InAl₂Sb₂As (I4̄m2) by PBE+D3(BJ) (remark: doubtful: it includes the strain energy of another functional's geometry) → formation energy from the elements -0.13 eV per atom